First-principles data

Formula  Case  Functional  Remark  Reacting H-C distance at the transition state [Å]  Reacting Al-O distance at the transition state [Å]  Reacting O-H distance at the transition state [Å]  Reacting Al-C distance at the transition state [Å]
amorphous SiO2 with 4.1 OH per nm²  reaction O-H* + AlMe2(OiPr) → O-AlMe(OiPr)* + CH4 (AlMe2(OiPr) = isopropoxodimethylaluminium) at a full inhibitor layer of acetic acid (bound by AcOH + OH* → C2H3O2* + H2O; 3.4 per nm²), less one molecule per cell,, 1.45 nm² cell  r²SCAN+rVV10  one patch of a glass that a learned potential made; the slab has a lower form  1.59  1.92  1.13  2.06